Relaxed structures from a DFT study of interstitial Fe in In3AlAs4 (P-43m)

They can include metastable forms and reference structures, such as a clean host or a free molecule. Learned potentials proposed many of the starting structures, and made any amorphous part.

A periodic cell (Al6As24FeIn18, charge +2, atomic moments summing to 3.6 μB), relaxed in r2SCAN+rVV10 with forces of up to 0.13 eV/Å left:
49
Lattice="-5.9727 -5.9727 5.9727 -5.9727 5.9727 5.9727 -5.9727 0 -11.9455" pbc="T T T"
In -8.936 -0.009 -8.958
As -10.486 -1.432 -7.406
As -7.337 1.385 -7.42
Al -11.9 -0.007 -5.972
In -8.917 2.866 -5.975
In -8.916 -2.889 -5.937
Al -5.927 -0.005 -5.942
As -13.304 -1.473 -4.564
As -10.463 -4.58 -4.547
As -7.327 -1.431 -4.5
As -10.482 1.388 -4.504
As -4.493 1.429 -4.54
As -13.367 4.529 -4.531
In -8.888 -0.008 -2.96
In -2.956 -0.012 -2.967
In -11.858 3.038 -3.028
In -11.913 -2.966 -2.94
In -5.852 2.915 -2.892
As -10.432 -1.452 -1.421
As -16.442 -1.421 -1.388
As -4.5 -1.436 -1.413
As -13.325 1.416 -1.415
As -7.365 1.42 -1.397
As -10.479 4.508 -1.374
In -8.892 -2.993 0.037
Fe -14.776 -0.015 0.014
Al -11.821 -0.014 0.015
Al -5.92 -0.013 0.02
Al -0.023 -0.007 0.015
In -8.893 2.97 0.045
As -13.328 -1.441 1.439
As -7.336 -1.44 1.447
As -4.49 1.431 1.437
As -10.452 1.422 1.462
As -7.356 4.556 1.455
In -5.935 -3.007 3.004
In -8.878 -0.009 2.991
In -5.964 2.948 2.965
In -11.877 2.97 3.013
In -14.889 -0.003 3.11
As -7.372 -4.549 4.542
As -10.458 -1.405 4.55
As -13.31 1.437 4.575
As -7.353 1.431 4.569
In -8.926 -3.003 5.964
Al -11.898 -0.015 5.993
In -8.929 2.972 5.973
As -10.48 1.43 7.412
In -8.914 -0.042 8.87

A periodic cell (Al6As24FeIn18, charge +3, net moment 5 μB), relaxed in HSE06:
49
Lattice="-5.9727 -5.9727 5.9727 -5.9727 5.9727 5.9727 -5.9727 0 -11.9455" pbc="T T T"
As -7.346 1.412 -7.441
In -8.926 -2.811 -5.972
Al -11.912 0.038 -5.99
In -8.928 2.864 -5.973
Al -5.943 0.039 -5.946
As -10.453 -4.55 -4.564
As -4.513 1.48 -4.56
As -7.341 -1.39 -4.507
As -10.508 1.414 -4.498
In -8.896 0.034 -2.963
In -2.993 0.031 -2.981
In -11.879 3.08 -3.041
In -11.948 -2.895 -2.926
As -16.421 -1.372 -1.392
As -10.435 -1.411 -1.426
As -4.528 -1.393 -1.43
As -13.374 1.422 -1.401
As -7.375 1.473 -1.417
As -10.515 4.529 -1.365
In -8.896 -2.955 0.028
Fe -14.902 0.042 0.003
Al -11.809 0.03 0.008
Al -5.942 0.032 0.002
Al -0.073 0.03 0
In -8.901 3.001 0.038
As -13.382 -1.374 1.397
As -7.351 -1.397 1.434
As -1.447 -1.413 1.434
As -4.508 1.474 1.42
As -7.38 4.611 1.445
As -10.461 1.462 1.458
In -6.008 2.973 2.925
In -5.956 -2.967 2.983
In -8.886 0.028 2.983
In -2.988 0.036 2.966
In -11.893 3.006 2.995
In -11.846 -2.999 3.052
In -14.906 0.009 3.144
As -7.39 -4.511 4.519
As -10.474 -1.36 4.534
As -4.54 -1.386 4.513
As -13.319 1.476 4.562
As -7.366 1.479 4.564
In -8.954 -2.973 5.935
In -8.957 3.017 5.945
Al -11.913 0.022 5.977
As -7.342 -1.447 7.343
As -10.503 1.476 7.389
In -8.917 0.008 8.806

A periodic cell (Al6As24FeIn18, charge +2, net moment 4 μB), relaxed in HSE06:
49
Lattice="-5.9727 -5.9727 5.9727 -5.9727 5.9727 5.9727 -5.9727 0 -11.9455" pbc="T T T"
As -7.474 1.427 -7.441
In -9.03 -2.993 -6.011
Al -6.112 -0.007 -5.989
Fe -3.141 -0.015 -5.987
In -9.027 2.97 -6.017
As -10.58 -4.536 -4.572
As -7.49 -1.453 -4.556
As -10.552 1.418 -4.576
As -4.603 1.425 -4.547
In -12.066 2.911 -3.081
In -12.011 -3.002 -3.013
In -5.997 -2.955 -3.042
In -9.032 -0.011 -3.015
In -3.028 -0.034 -2.89
In -6.065 3.046 -2.937
As -10.589 -1.433 -1.471
As -7.439 1.386 -1.475
As -4.61 -1.471 -1.41
As -13.429 1.429 -1.434
As -10.575 4.524 -1.449
In -8.999 -2.888 -0.031
Al -11.993 -0.004 -0.03
Al -6.018 -0.004 0
Al -0.048 -0.016 -0.018
In -9 2.864 -0.004
As -13.413 -1.468 1.374
As -7.431 -1.432 1.436
As -1.49 -1.414 1.421
As -10.578 1.389 1.445
As -4.589 1.43 1.407
As -7.442 4.542 1.4
In -14.973 -0.006 2.858
In -6.01 -3.006 2.971
In -8.983 -0.01 2.983
In -3.064 -0.014 2.977
In -5.977 2.938 3.016
As -7.437 -4.539 4.539
As -10.522 -1.442 4.533
As -4.606 -1.44 4.521
As -13.417 1.404 4.535
As -7.458 1.426 4.534
As -4.588 4.553 4.517
In -8.989 -3.001 5.976
Al -11.92 -0.004 5.962
Al -6.026 -0.016 5.953
In -8.992 2.967 5.979
As -7.447 -1.438 7.389
As -10.543 1.427 7.406
In -8.99 -0.014 8.939

A periodic cell (Al6As24FeIn18, charge +1, net moment 3 μB), relaxed in HSE06:
49
Lattice="-5.9727 -5.9727 5.9727 -5.9727 5.9727 5.9727 -5.9727 0 -11.9455" pbc="T T T"
As -7.39 1.419 -7.431
In -8.966 -2.848 -6.002
Al -5.976 0.033 -5.957
In -8.957 2.93 -5.984
As -13.354 -1.456 -4.56
As -10.582 -4.541 -4.543
As -7.379 -1.41 -4.524
As -10.518 1.421 -4.529
As -4.543 1.456 -4.534
In -8.936 0.023 -2.984
In -3.001 -0.003 -2.998
In -11.888 3.063 -3.024
In -11.936 -2.933 -2.935
As -13.345 1.436 -1.515
As -16.441 -1.4 -1.407
As -10.456 -1.424 -1.423
As -4.54 -1.423 -1.427
As -7.394 1.437 -1.418
As -10.517 4.524 -1.362
In -8.933 -2.981 0.03
Al -11.888 -0.009 -0.012
Al -5.964 0.003 0.011
Al -0.04 -0.004 -0.021
In -8.931 2.967 0.039
Fe -14.471 0.505 0.495
As -13.338 -1.509 1.433
As -7.385 -1.426 1.445
As -1.448 -1.437 1.412
As -10.511 1.427 1.447
As -4.543 1.449 1.434
As -7.395 4.547 1.45
In -5.973 -2.999 2.99
In -8.931 0.01 2.986
In -2.983 0.011 2.954
In -11.93 2.99 2.996
In -5.95 3.009 3.004
In -11.869 -2.99 3.076
In -14.931 -0.025 3.117
As -7.418 -4.547 4.519
As -4.565 -1.39 4.505
As -7.39 1.451 4.54
As -10.473 -1.393 4.573
As -13.352 1.447 4.564
In -8.949 -3.004 5.97
Al -11.944 0 5.992
Al -5.984 0.013 5.974
In -8.969 2.976 5.959
As -10.519 1.439 7.399
In -8.952 -0.012 8.891

A periodic cell (Al6As24FeIn18, net moment 2 μB), relaxed in HSE06:
49
Lattice="-5.9727 -5.9727 5.9727 -5.9727 5.9727 5.9727 -5.9727 0 -11.9455" pbc="T T T"
As -10.486 -1.432 -7.39
As -7.389 1.425 -7.438
Al -11.937 -0.009 -5.966
Al -5.956 0.041 -5.975
In -8.974 2.926 -5.997
In -8.897 -2.911 -5.931
As -10.595 -4.563 -4.565
As -13.356 -1.466 -4.56
As -7.359 -1.365 -4.512
As -10.529 1.426 -4.521
As -4.547 1.47 -4.534
In -11.907 -2.949 -2.952
In -8.957 0.02 -2.966
In -3.012 0 -3.003
In -11.907 3.064 -2.999
As -13.339 1.407 -1.521
As -16.472 -1.428 -1.434
As -10.494 -1.399 -1.395
As -4.544 -1.434 -1.435
As -7.398 1.436 -1.411
As -10.482 4.57 -1.412
In -8.945 -2.955 0.032
Al -11.944 0.046 0.04
Al -5.96 -0.003 0.008
Al -0.04 -0.012 -0.03
In -8.943 2.993 0.013
Fe -14.469 0.493 0.474
As -13.358 -1.513 1.4
As -4.539 1.433 1.432
As -7.404 4.55 1.441
As -7.373 -1.426 1.46
As -10.484 1.443 1.451
In -5.949 -2.99 3.012
In -8.928 0.01 2.994
In -2.983 -0.008 2.97
In -11.948 2.979 2.979
In -5.97 2.989 2.986
In -11.915 -2.973 3.051
In -14.877 0.046 3.052
As -7.423 -4.548 4.509
As -10.491 -1.398 4.564
As -7.386 1.431 4.553
As -13.345 1.467 4.599
In -8.954 -3.005 5.964
Al -11.94 0.009 6.001
In -8.97 2.97 5.96
As -10.512 1.434 7.412
As -7.425 4.531 7.377
In -8.949 -0.027 8.907

A periodic cell (Al6As24FeIn18, charge -2, net moment 2 μB), relaxed in HSE06 with forces of up to 0.19 eV/Å left:
49
Lattice="-5.9727 -5.9727 5.9727 -5.9727 5.9727 5.9727 -5.9727 0 -11.9455" pbc="T T T"
As -7.372 1.474 -7.49
As -10.503 4.526 -7.403
Al -11.934 0.03 -5.958
Al -5.926 0.161 -5.98
In -8.95 2.933 -5.988
In -8.837 -2.76 -5.928
As -10.549 -4.65 -4.634
As -13.321 -1.468 -4.572
As -7.288 -1.175 -4.5
As -10.533 1.461 -4.506
In -11.818 -3.002 -3.046
In -14.873 -0.058 -2.994
In -11.976 3.045 -2.975
In -3.146 -0.074 -2.907
In -8.937 0.084 -2.937
As -4.804 -1.611 -1.618
As -13.323 1.369 -1.481
As -10.462 -1.434 -1.431
As -7.353 1.474 -1.383
As -10.532 4.545 -1.367
Al -5.86 -0.035 -0.054
Al -11.885 0.045 0.047
Al -0.072 -0.033 -0.039
In -8.909 3.014 0.044
In -8.87 -2.915 0.056
Fe -14.286 0.819 0.787
As -10.457 -4.446 1.447
As -13.39 -1.466 1.395
As -10.355 1.393 1.449
As -4.527 1.458 1.421
As -7.299 -1.383 1.48
As -7.419 4.572 1.522
In -12.694 2.29 2.292
In -5.938 -3.025 2.999
In -11.935 -2.94 3.011
In -8.872 -0.001 3.049
In -2.978 0.013 2.957
In -5.978 2.974 2.999
In -14.853 0.033 3.209
As -7.445 -4.581 4.481
As -4.539 -1.4 4.534
As -10.493 -1.397 4.584
As -7.404 1.483 4.612
As -13.26 1.446 4.763
In -8.924 -3 5.946
In -9.099 3.084 5.88
Al -11.894 -0.014 6.115
As -10.426 1.426 7.448
As -7.465 4.512 7.362

A periodic cell (Al6As24FeIn18, charge -4), relaxed in HSE06 with forces of up to 0.17 eV/Å left:
49
Lattice="-5.9727 -5.9727 5.9727 -5.9727 5.9727 5.9727 -5.9727 0 -11.9455" pbc="T T T"
As -7.376 1.477 -7.537
As -10.503 -1.417 -7.39
Al -5.923 0.187 -6.014
In -8.994 2.836 -5.968
In -8.848 -2.773 -5.868
Al -11.964 -0.018 -5.937
As -10.474 -4.745 -4.715
As -13.329 -1.538 -4.577
As -7.297 -1.1 -4.501
As -10.62 1.421 -4.468
In -11.72 -3.09 -3.114
In -14.816 -0.055 -2.994
In -3.163 -0.062 -2.942
In -8.967 0.097 -2.906
In -12.052 2.993 -2.886
As -4.802 -1.605 -1.617
As -16.445 -1.454 -1.427
As -10.505 -1.42 -1.405
As -13.342 1.299 -1.384
As -7.336 1.505 -1.415
As -10.508 4.584 -1.412
Al -5.885 -0.029 -0.059
In -8.891 -2.908 0.044
In -8.901 3.035 0.007
Al -11.884 0.105 0.154
Fe -14.115 0.934 0.842
As -13.519 -1.391 1.271
As -10.498 -4.409 1.448
As -4.541 1.441 1.416
As -7.293 -1.397 1.485
As -10.277 1.43 1.499
As -7.413 4.567 1.514
In -12.641 2.359 2.289
In -12.05 -2.82 2.911
In -5.93 -3.038 3.013
In -2.975 -0.013 2.95
In -5.952 2.991 3.012
In -8.831 -0.012 3.082
In -14.833 0.118 3.16
As -7.445 -4.619 4.47
As -10.51 -1.409 4.568
As -7.379 1.483 4.629
As -13.235 1.478 4.778
In -8.935 -3.027 5.919
In -9.119 3.056 5.888
Al -6.044 5.893 5.945
Al -11.89 -0.013 6.111
As -7.475 4.461 7.362
As -10.436 1.404 7.457

A periodic cell (Al6As24FeIn18, charge -4), relaxed in HSE06 with forces of up to 0.20 eV/Å left:
49
Lattice="-5.9727 -5.9727 5.9727 -5.9727 5.9727 5.9727 -5.9727 0 -11.9455" pbc="T T T"
As -7.375 1.483 -7.506
Al -5.936 0.163 -5.994
In -8.976 2.902 -5.992
In -8.867 -2.774 -5.927
Al -11.932 0.011 -5.927
As -10.585 -4.66 -4.632
As -13.338 -1.49 -4.575
As -7.289 -1.155 -4.511
As -10.554 1.449 -4.485
In -11.797 -2.99 -3.047
In -14.835 -0.042 -2.982
In -12.004 3.063 -2.974
In -3.169 -0.086 -2.936
In -8.942 0.067 -2.935
As -4.832 -1.616 -1.625
As -13.246 1.317 -1.477
As -16.469 -1.42 -1.416
As -10.471 -1.412 -1.401
As -7.353 1.48 -1.388
As -10.527 4.556 -1.379
Al -5.893 -0.045 -0.058
In -8.858 -2.92 0.031
Al -0.091 -0.021 -0.017
In -8.889 3.044 0.039
Al -11.867 0.061 0.13
Fe -14.212 0.822 0.741
As -10.465 -4.434 1.43
As -13.391 -1.509 1.353
As -1.532 -1.46 1.367
As -4.554 1.449 1.405
As -7.309 -1.396 1.485
As -10.301 1.436 1.487
As -7.389 4.574 1.528
In -12.678 2.301 2.278
In -5.945 -3.031 3.019
In -11.946 -2.922 3.004
In -2.985 0.031 2.954
In -5.959 2.967 3.023
In -14.853 0.036 3.147
In -8.84 0.02 3.069
As -7.47 -4.608 4.466
As -4.553 -1.375 4.534
As -10.481 -1.396 4.581
As -7.379 1.488 4.648
As -13.247 1.429 4.761
In -8.929 -3.028 5.941
In -9.133 3.063 5.87
Al -11.884 0.002 6.121
As -10.428 1.423 7.469

A periodic cell (Al6As24FeIn18, charge -3, net moment 1 μB), relaxed in HSE06 with forces of up to 0.14 eV/Å left:
49
Lattice="-5.9727 -5.9727 5.9727 -5.9727 5.9727 5.9727 -5.9727 0 -11.9455" pbc="T T T"
As -7.361 1.493 -7.492
As -10.498 4.536 -7.385
Al -5.918 0.161 -5.986
In -8.963 2.91 -5.975
In -8.888 -2.759 -5.942
Al -11.95 0.045 -5.939
As -10.568 -4.673 -4.603
As -7.309 -1.141 -4.517
As -10.558 1.474 -4.476
In -11.808 -2.99 -3.066
In -14.869 -0.058 -2.997
In -3.143 -0.067 -2.909
In -8.945 0.087 -2.928
In -12.007 3.062 -2.936
As -4.803 -1.593 -1.603
As -13.27 1.292 -1.501
As -10.459 -1.445 -1.422
As -7.352 1.475 -1.374
As -10.503 4.563 -1.387
In -8.86 -2.952 0.022
Al -5.877 -0.037 -0.037
Al -0.075 -0.031 -0.006
In -8.914 3.014 0.042
Al -11.867 0.031 0.096
Fe -14.198 0.857 0.698
As -10.455 -4.443 1.446
As -13.38 -1.499 1.373
As -1.514 -1.469 1.385
As -4.53 1.454 1.427
As -7.312 -1.41 1.475
As -10.32 1.39 1.479
As -7.416 4.564 1.528
In -12.681 2.318 2.243
In -5.945 -3.013 3.016
In -11.952 -2.945 3.006
In -2.966 0.024 2.965
In -5.969 2.984 3.018
In -8.847 -0.013 3.062
In -14.836 0.051 3.131
As -7.446 -4.588 4.493
As -4.57 -1.354 4.526
As -10.497 -1.406 4.579
As -7.405 1.493 4.625
As -13.233 1.434 4.731
In -8.936 -3.006 5.942
In -9.124 3.07 5.893
Al -11.901 -0.015 6.114
As -7.366 -1.474 7.365
As -10.447 1.42 7.465

A periodic cell (Al6As24FeIn18, charge -1, net moment 3 μB), relaxed in HSE06:
49
Lattice="-5.9727 -5.9727 5.9727 -5.9727 5.9727 5.9727 -5.9727 0 -11.9455" pbc="T T T"
As -7.385 1.462 -7.464
As -10.5 4.536 -7.391
Al -11.948 0.036 -5.961
Al -5.943 0.131 -5.968
In -8.952 2.943 -5.978
In -8.887 -2.747 -5.938
As -10.548 -4.584 -4.594
As -13.34 -1.444 -4.558
As -7.307 -1.236 -4.495
As -10.513 1.436 -4.51
In -11.878 -2.969 -3.006
In -14.908 -0.032 -3.002
In -11.938 3.041 -3.016
In -3.128 -0.078 -2.882
In -8.917 0.076 -2.929
As -4.808 -1.611 -1.621
As -13.346 1.417 -1.49
As -10.457 -1.433 -1.436
As -7.346 1.472 -1.382
As -10.552 4.532 -1.365
Al -5.856 -0.04 -0.051
Al -11.82 0.046 0.043
Al -0.05 -0.02 -0.023
In -8.884 3.038 0.034
In -8.878 -2.918 0.056
Fe -14.254 0.725 0.709
As -10.445 -4.482 1.439
As -13.364 -1.483 1.425
As -1.479 -1.445 1.402
As -10.316 1.402 1.437
As -4.532 1.455 1.431
As -7.312 -1.385 1.472
As -7.409 4.589 1.522
In -12.651 2.258 2.265
In -11.882 -2.981 3.025
In -5.962 -3.034 2.988
In -2.988 0.011 2.967
In -5.977 2.979 2.999
In -8.861 -0.003 3.059
In -14.889 0.024 3.212
As -7.439 -4.571 4.513
As -4.576 -1.398 4.52
As -10.488 -1.395 4.582
As -7.407 1.498 4.615
As -13.286 1.452 4.713
In -9.094 3.105 5.879
In -8.935 -2.992 5.967
Al -11.907 -0.006 6.084
As -10.446 1.444 7.422

A periodic cell (Al6As24FeIn18, charge +3, net moment 5 μB), relaxed in DD-RSH-CAM:
49
Lattice="-5.9727 -5.9727 5.9727 -5.9727 5.9727 5.9727 -5.9727 0 -11.9455" pbc="T T T"
As -7.344 1.407 -7.442
In -8.926 -2.796 -5.972
Al -11.915 0.039 -5.993
In -8.928 2.853 -5.971
Al -5.942 0.04 -5.944
As -10.466 -4.54 -4.553
As -4.512 1.477 -4.558
As -7.336 -1.386 -4.505
As -10.511 1.407 -4.498
In -11.867 3.092 -3.053
In -8.894 0.033 -2.963
In -2.991 0.029 -2.979
In -11.958 -2.883 -2.915
As -16.434 -1.381 -1.402
As -10.432 -1.408 -1.422
As -4.53 -1.391 -1.429
As -13.359 1.431 -1.412
As -7.377 1.467 -1.411
As -10.517 4.527 -1.358
In -8.896 -2.956 0.032
Fe -14.901 0.039 0.003
Al -11.801 0.033 0.009
Al -5.942 0.029 0.003
Al -0.08 0.032 0
In -8.898 3.001 0.042
As -13.366 -1.382 1.407
As -7.351 -1.394 1.434
As -1.45 -1.411 1.428
As -4.504 1.467 1.414
As -7.378 4.613 1.445
As -10.46 1.462 1.459
In -6.015 2.959 2.91
In -5.957 -2.966 2.98
In -8.888 0.028 2.983
In -2.989 0.034 2.966
In -11.893 3.006 2.997
In -11.837 -3.013 3.066
In -14.906 0.009 3.159
As -7.39 -4.51 4.519
As -10.476 -1.358 4.533
As -4.546 -1.383 4.512
As -13.317 1.478 4.567
As -7.367 1.478 4.563
In -8.956 -2.972 5.932
In -8.959 3.018 5.941
Al -11.914 0.021 5.977
As -7.34 -1.448 7.338
As -10.507 1.478 7.383
In -8.919 0.01 8.791

A periodic cell (Al6As24FeIn18, charge +2, net moment 4 μB), relaxed in DD-RSH-CAM with forces of up to 0.14 eV/Å left:
49
Lattice="-5.9727 -5.9727 5.9727 -5.9727 5.9727 5.9727 -5.9727 0 -11.9455" pbc="T T T"
As -7.471 1.425 -7.439
In -9.031 -2.993 -6.013
Al -6.113 -0.007 -5.99
Fe -3.135 -0.015 -5.988
In -9.028 2.969 -6.018
As -10.583 -4.536 -4.577
As -7.49 -1.449 -4.56
As -10.556 1.415 -4.581
As -4.62 1.436 -4.536
In -12.073 2.907 -3.087
In -12.012 -3.002 -3.014
In -5.99 -2.948 -3.05
In -9.034 -0.011 -3.017
In -3.028 -0.031 -2.883
In -6.072 3.052 -2.931
As -10.593 -1.429 -1.47
As -7.436 1.378 -1.473
As -10.593 4.511 -1.461
As -4.612 -1.469 -1.404
As -13.429 1.425 -1.432
In -9 -2.88 -0.027
Al -11.994 -0.004 -0.032
Al -6.017 -0.004 0.001
Al -0.048 -0.016 -0.017
In -9 2.857 -0.008
As -13.409 -1.467 1.367
As -7.426 -1.427 1.436
As -1.49 -1.409 1.417
As -10.581 1.382 1.442
As -4.59 1.426 1.404
As -7.428 4.53 1.411
In -14.974 -0.01 2.85
In -6.009 -3.006 2.971
In -8.983 -0.01 2.985
In -3.063 -0.014 2.977
In -5.969 2.932 3.023
As -7.432 -4.538 4.544
As -10.525 -1.439 4.538
As -4.61 -1.438 4.524
As -13.404 1.415 4.523
As -7.456 1.423 4.539
As -4.588 4.558 4.521
In -8.989 -3 5.977
Al -11.921 -0.004 5.963
Al -6.025 -0.016 5.953
In -8.991 2.967 5.98
As -7.444 -1.434 7.386
As -10.545 1.424 7.404
In -8.99 -0.015 8.939

A periodic cell (Al6As24FeIn18, charge +1, net moment 3 μB), relaxed in DD-RSH-CAM:
49
Lattice="-5.9727 -5.9727 5.9727 -5.9727 5.9727 5.9727 -5.9727 0 -11.9455" pbc="T T T"
As -7.389 1.415 -7.426
In -8.972 -2.843 -6.011
Al -5.978 0.033 -5.954
In -8.953 2.933 -5.981
As -13.353 -1.451 -4.562
As -10.588 -4.533 -4.538
As -7.377 -1.412 -4.528
As -10.518 1.418 -4.535
As -4.544 1.451 -4.538
In -8.934 0.024 -2.986
In -3 -0.004 -2.999
In -11.882 3.067 -3.032
In -11.943 -2.93 -2.931
As -13.332 1.447 -1.52
As -16.445 -1.398 -1.404
As -10.454 -1.424 -1.423
As -4.541 -1.419 -1.423
As -7.392 1.431 -1.412
As -10.524 4.521 -1.352
In -8.931 -2.983 0.03
Al -11.888 -0.015 -0.018
Al -5.964 0.002 0.013
Al -0.038 0.001 -0.019
In -8.932 2.964 0.042
Fe -14.475 0.499 0.49
As -13.323 -1.516 1.445
As -7.382 -1.423 1.444
As -1.445 -1.432 1.406
As -10.519 1.421 1.442
As -4.547 1.448 1.43
As -7.391 4.549 1.446
In -5.973 -3 2.99
In -8.933 0.011 2.985
In -2.982 0.013 2.951
In -11.928 2.991 2.997
In -5.95 3.009 3.004
In -11.862 -2.997 3.083
In -14.937 -0.034 3.12
As -7.416 -4.55 4.521
As -4.574 -1.38 4.502
As -7.389 1.449 4.541
As -10.474 -1.388 4.577
As -13.351 1.442 4.563
In -8.949 -3.004 5.97
Al -11.945 0.001 5.991
Al -5.986 0.015 5.974
In -8.969 2.976 5.959
As -10.522 1.436 7.396
In -8.95 -0.008 8.894

A periodic cell (Al6As24FeIn18, net moment 2 μB), relaxed in DD-RSH-CAM:
49
Lattice="-5.9727 -5.9727 5.9727 -5.9727 5.9727 5.9727 -5.9727 0 -11.9455" pbc="T T T"
As -10.504 -1.415 -7.396
As -7.383 1.406 -7.449
Al -5.952 0.054 -5.973
In -8.951 2.876 -5.973
In -8.902 -2.882 -5.934
As -10.632 -4.546 -4.561
As -7.362 -1.344 -4.516
As -10.542 1.404 -4.526
As -4.52 1.452 -4.548
In -8.95 0.04 -2.958
In -3.009 -0.024 -2.995
In -11.89 3.069 -3.035
In -11.931 -2.931 -2.935
In -5.909 2.946 -2.912
As -13.345 1.44 -1.558
As -16.435 -1.409 -1.387
As -10.495 -1.392 -1.393
As -4.572 -1.44 -1.446
As -7.392 1.435 -1.389
As -10.496 4.556 -1.396
In -8.94 -2.948 0.033
Al -5.95 -0.002 0.015
Al -0.068 -0.006 -0.036
Al -11.935 0.051 0.041
In -8.934 2.994 0.032
Fe -14.476 0.475 0.472
As -13.345 -1.563 1.435
As -10.486 1.438 1.447
As -4.535 1.442 1.432
As -7.366 -1.415 1.455
As -7.379 4.552 1.451
In -5.955 -2.982 3.006
In -8.923 0.01 2.996
In -2.987 -0.014 2.957
In -11.981 2.955 2.955
In -5.94 3.013 3.006
In -14.887 0.04 3.087
As -7.427 -4.549 4.5
As -7.38 1.449 4.548
As -10.491 -1.399 4.563
As -13.347 1.462 4.613
In -8.982 2.982 5.946
In -8.95 -3 5.96
Al -11.932 -0.001 6.003
Al -5.98 -0.002 5.966
As -7.382 -1.459 7.374
As -10.524 1.441 7.398
As -7.43 4.53 7.363
In -8.959 -0.021 8.877

A periodic cell (Al6As24FeIn18, charge -2, net moment 2 μB), relaxed in DD-RSH-CAM with forces of up to 0.14 eV/Å left:
49
Lattice="-5.9727 -5.9727 5.9727 -5.9727 5.9727 5.9727 -5.9727 0 -11.9455" pbc="T T T"
As -7.371 1.472 -7.479
Al -11.939 0.05 -5.952
Al -5.923 0.164 -5.974
In -8.937 2.946 -5.986
In -8.877 -2.694 -5.949
As -10.663 -4.641 -4.613
As -13.323 -1.456 -4.58
As -7.269 -1.158 -4.485
As -10.52 1.468 -4.508
In -11.856 -2.967 -3.024
In -14.867 -0.045 -3.011
In -11.965 3.066 -3.007
In -3.155 -0.09 -2.92
In -8.928 0.093 -2.933
As -4.832 -1.612 -1.626
As -13.278 1.355 -1.519
As -16.464 -1.421 -1.417
As -10.439 -1.445 -1.438
As -7.351 1.472 -1.364
As -10.553 4.524 -1.343
In -8.843 -2.917 0.047
Al -11.838 0.02 0.039
Al -5.869 -0.043 -0.048
Al -0.105 -0.035 -0.042
In -8.897 3.02 0.058
Fe -14.338 0.786 0.752
As -10.433 -4.454 1.423
As -13.325 -1.518 1.419
As -4.518 1.45 1.404
As -7.298 -1.383 1.488
As -10.342 1.386 1.453
As -7.4 4.566 1.531
In -12.66 2.315 2.301
In -2.966 0.018 2.947
In -11.89 -2.993 3.035
In -5.955 -3.034 3.009
In -5.953 2.969 3.006
In -8.859 0.001 3.059
In -14.875 0.02 3.25
As -7.475 -4.595 4.477
As -4.58 -1.351 4.504
As -10.492 -1.396 4.584
As -7.398 1.495 4.619
As -13.232 1.442 4.762
In -8.922 -2.996 5.944
In -9.131 3.064 5.867
Al -11.891 -0.018 6.12
As -7.494 4.498 7.332
As -10.444 1.423 7.454

A periodic cell (Al6As24FeIn18, charge -4), relaxed in DD-RSH-CAM:
49
Lattice="-5.9727 -5.9727 5.9727 -5.9727 5.9727 5.9727 -5.9727 0 -11.9455" pbc="T T T"
As -7.355 1.471 -7.522
Al -5.896 0.171 -6.026
In -8.94 2.929 -5.997
Al -11.936 0.03 -5.945
In -8.957 -2.677 -5.768
As -10.636 -4.844 -4.705
As -13.295 -1.496 -4.573
As -7.178 -1.097 -4.468
As -10.555 1.468 -4.496
In -11.73 -3.084 -3.126
In -14.845 -0.051 -3.017
In -3.178 -0.065 -2.972
In -8.944 0.062 -2.952
In -12.038 2.991 -2.9
As -4.828 -1.611 -1.652
As -16.464 -1.429 -1.431
As -10.518 -1.407 -1.435
As -13.442 1.363 -1.394
As -7.34 1.47 -1.4
As -10.52 4.548 -1.402
Al -5.849 -0.019 -0.075
In -8.845 -2.818 0.033
In -8.899 3.018 0.022
Al -11.945 0.118 0.141
Fe -14.249 0.895 0.902
As -10.423 -4.409 1.37
As -13.405 -1.493 1.4
As -4.497 1.445 1.394
As -7.24 -1.362 1.494
As -10.293 1.402 1.486
As -7.401 4.542 1.529
In -12.64 2.342 2.321
In -2.935 -0.008 2.937
In -11.928 -2.967 2.963
In -5.922 -3.046 3.022
In -5.923 2.96 3.004
In -8.818 -0.001 3.069
In -14.848 0.139 3.248
As -7.491 -4.602 4.442
As -4.558 -1.348 4.513
As -10.505 -1.4 4.555
As -7.38 1.494 4.63
As -13.183 1.53 4.838
In -9.171 3.023 5.846
In -8.917 -2.984 5.919
Al -6.15 5.851 5.913
Al -11.911 -0.029 6.118
As -7.527 4.398 7.343
As -10.458 1.383 7.443

A periodic cell (Al6As24FeIn18, charge -4, net moment 2 μB), relaxed in DD-RSH-CAM with forces of up to 0.24 eV/Å left:
49
Lattice="-5.9727 -5.9727 5.9727 -5.9727 5.9727 5.9727 -5.9727 0 -11.9455" pbc="T T T"
In -8.809 0.097 -8.969
As -7.186 1.691 -7.666
Al -5.913 0.253 -6.119
In -8.872 2.879 -6.017
In -9.368 -2.319 -5.398
As -7.185 -0.993 -4.532
As -10.524 1.466 -4.512
As -10.888 -5.35 -4.29
In -11.41 -2.851 -3.517
In -11.961 3.087 -2.991
In -14.783 -0.077 -2.89
In -3.144 -0.06 -2.909
In -8.93 0.073 -2.921
As -4.859 -1.601 -1.653
As -10.334 -1.572 -1.421
As -13.195 1.327 -1.403
As -7.368 1.515 -1.358
As -10.491 4.536 -1.343
Al -11.736 -0.133 -0.053
Al -5.875 -0.016 -0.073
In -8.725 -2.967 0.093
In -8.982 2.97 0.105
Fe -14.602 1.03 0.685
As -10.415 -4.452 1.4
As -13.368 -1.41 1.375
As -4.496 1.418 1.389
As -7.267 -1.345 1.515
As -10.452 1.335 1.469
As -7.44 4.533 1.532
In -12.774 2.441 2.222
In -11.941 -2.973 2.953
In -5.895 -2.99 3.039
In -5.964 2.917 2.96
In -8.9 0.009 3.065
In -14.713 0.079 3.32
As -4.553 -1.219 4.448
As -7.428 -4.586 4.487
As -4.522 4.443 4.52
As -10.515 -1.433 4.564
As -7.466 1.538 4.613
As -13.01 1.509 4.797
In -8.938 -3 5.93
In -9.289 2.982 5.893
Al -6.16 5.726 5.879
Al -6.004 0.073 5.952
Al -11.869 -0.078 6.164
As -7.393 -1.431 7.323
As -7.628 4.372 7.335
As -10.448 1.324 7.559
